[r2SCAN meta-GGA] Sc₂Ba₂O₅ [Pbam, #55]: lattice thermal conductivity along a at 300 K by the Boltzmann equation in r2SCAN = 4.75 W/(m K), lattice thermal conductivity along b at 300 K by the Boltzmann equation in r2SCAN = 3.85 W/(m K), lattice thermal conductivity along c at 300 K by the Boltzmann equation in r2SCAN = 3.98 W/(m K), free path beyond which half of the heat is carried at 300 K by the Boltzmann equation in r2SCAN = 28.0 nm, mean lattice thermal conductivity with one isotope of each element at 300 K by the Boltzmann equation in r2SCAN = 4.20 W/(m K), share of the heat-carrying phonons' scattering that is by four-phonon collisions at 300 K by the Boltzmann equation in r2SCAN = 5.0 %